Computed values

Task: estimate the rSCAN result for a 2D sheet of MoSe2.
Answer: ionization potential 5.61 eV

Q: What does GGA-PBEsol give for CrPt2CoO4 (space group C2/m) (+0.75% biaxial strain in the (001) plane) (remark: doubtful)?
A: The magnetic moment is 0.37 μB/atom.